Computed values

compound & space group & case & theory & remark & result \\
\hline
free-standing α-PbO$_{2}$-type (Pbcn) TiO$_{2}$(110) slab with 3 cation layers & - & indexing cell: 4.5 × 5.5 × 4.9 Å, adsorbates: none & one-shot HSE06 on r2SCAN+rVV10 orbitals and geometries & this method missed its lab check; the k-mesh can miss a band edge & IE from the bulk valence band edge (two-face mean) 8.17 eV \\
P42/mnm SnO$_{2}$ with [As_Sn] = 1.1×10²¹ cm⁻³ (4.17% of Sn sites) & - & neutral dopants arranged periodically, fixed undoped r2SCAN cell, without spin-orbit interaction & TASK on r2SCAN geometries & the same calculation in HSE06 missed its lab check & m*$_{opt}$ ∥ c (undoped host, rigid bands, same n) 0.366 m0; optical effective mass perpendicular to the c axis (undoped host, rigid bands, same electron concentration) 0.442 m0 \\
gas-phase dissociative ionization e⁻ + GeMe2(OMe) → GeMe2⁺ + OCH3 + 2 e⁻ & - & - & PBE0-D3(BJ)//ωB97X-D3(BJ) & not checked against measurements & thermodynamic threshold (T = 0 K) 10.34 eV \\
the gas-phase dissociative ionization e⁻ + TaOF → TaO + F⁺ + 2 e⁻ & - & - & B2GP-PLYP-D3(BJ)//ωB97X-D3(BJ) & not checked against measurements & thermodynamic threshold (T = 0 K) 23.20 eV \\
tetragonal polymorph of HfO$_{2}$ (P42/nmc) with titanium replacing 9.38% of the host cations & - & 0 GPa, Hf$_{29}$Ti$_{3}$O$_{64}$ quasirandom supercell, single configuration & r2SCAN+rVV10 & the tetragonal cell is distorted, and is tetragonal only on average & cell volume divided by the number of cation sites 33.00 Å³ \\
InGaZnO4 & P2/m & Co migration by the interstitial mechanism, with its cations ordered, path: the lowest for long-range travel along one line, charge +2 & r2SCAN meta-GGA & a rival form or path lies close; not checked against measurements & pressure derivative of the migration barrier, dE_m/dP -1.0 Å³ \\
unimolecular decomposition of the free CF$_{3}$OCH$_{3}$ cation to H + CF$_{3}$OCH$_{2}$⁺ & - & parent molecule: methyl trifluoromethyl ether & ωB97M-V//ωB97X-D3(BJ) & not checked against measurements & 0 K dissociation energy 0.96 eV \\
the aqueous cleavage of the Zr-N bond of Zr(OH)3-NH2 (a cluster model of the oxidised surface of a nitride of Zr) by H3PO4 & - & 3 further explicit waters, etchant at 1 mol/L, a second alternative to the lowest path found, a path on which the metal first binds the new group & ωB97M-V/C-PCM//B3LYP-D4 & this method missed its lab check; rough, as a constrained structure stands in for a saddle; the metal has fewer neighbors than in many solids, so may react far more easily than its film; the metal may hold too few waters; ωB97M-V's barriers on metals are below measured ones & largest free energy barrier at 25 °C measured from the reactants or any preceding minimum 100.5 kJ mol⁻¹ \\
the reaction SiH3OC(CH3)(CHC(CH3)(O))* → acac* + SiH3* on Co/Si-terminated CoSi(100) & - & acac: acetylacetonate & optB88-vdW//rev-vdW-DF2 & the same calculation in rev-vdW-DF2 missed its lab check; it probably has a faster way to split & apparent activation barrier, referenced to the gas-phase reactant -1.69 eV \\
β-ZrF$_{4}$($\bar{1}$11) surface & - & ligand transfer F* + SiCl4 → Cl* + SiFCl3, which hands Cl to a top Zr atom (originally bonded to 6 F), 1.80 nm^2 surface supercell & ωB97M-V//r2SCAN+rVV10 & not checked against measurements & initial-state adsorption energy E$_{ads}$ (negative values indicate binding) -0.56 eV; energy change of reaction, separated reactants to products after desorption -0.23 eV; energy of the adsorbed products relative to the separated reactants, before desorption -0.65 eV; reaction energy of the product desorption step 0.42 eV \\
amorphous In-Ga-Zn-O (In:Ga:Zn = 1:2:1) & - & 18 In atoms, sample 1, generated by quenching, no defect introduced & HSE06 on r2SCAN geometries & such values missed their lab check, which had only other elements; a learned potential made the glass & mean abs(C_Q) of In-115 over all sites 205 MHz; mean absolute ¹¹⁵In C_Q of the 10 InO5 sites 228 MHz; mean absolute ¹¹⁵In C_Q of the 8 InO6 sites 177 MHz \\
amorphous In-Ga-Zn-O (In:Ga:Zn = 3:1:1) & - & In atom (bonded to 5 O at 2.12 to 2.17 Å), sample 3, generated by quenching, no defect introduced & HSE06 on r2SCAN geometries & such values missed their lab check, which had only other elements; a learned potential made the glass & C_Q(¹¹⁵In) 235 MHz \\